First-principles data

Calculations on ZrNb3C4 (space group Cmmm) with PBEsol yield a density of states within about 0.2 eV of the Fermi level of 0.351 states/eV per atom. Calculations on Cd2HfSnO6 (space group R3) with TM yield a volume of 12.6 Å³/atom. With PET-OMAD-S (machine-learned potential), we obtain for CsKScBiSe4 (space group P2/m) a formation energy of -1.19 eV/atom. With r2SCAN, we obtain for Mg3Se5TeZn3 (space group P3m1, No. 156) (remark: without LO-TO splitting) a highest zone-center phonon frequency of 328 cm-1.